DFT results

At the r²SCAN level, an O atom (bonded to 1 In, 2 Ga and 1 Zn; to 2 Ga and 1 Zn without the defect; 3.10 Å from the defect) at an O vacancy holding one H (charge -1; as H on metal; the missing O was bonded to 1 In and 2 Ga; nearest metals Ga at 1.5 Å, Zn at 1.6 Å, Zn at 2.3 Å, Ga at 2.5 Å and Ga at 3.0 Å) in InGaZnO4 (amorphous) (remark: not checked against measurements; a learned potential made the glass; metals trap two of the electrons, and in HSE06 such forms are almost never as stable as charge +1; without the cell's charged background, about 0.2 eV higher per unit of positive charge; with the core hole its sign may differ) shows an O 1s XPS binding energy shift (initial-state approximation) referenced to the mean of all O sites in the defect-free film of 0.77 eV and an initial-state O 1s core-level binding energy shift relative to the same atom in the defect-free structure of 0.56 eV.